Simulation summary

strontium disilicide (SrSi2) (#213), Ba incorporated on the Sr sublattice (BaSr), Ba doping level: 25% / DFT (r2SCAN) / computed energy separation between the highest filled and lowest empty states: 0.042 eV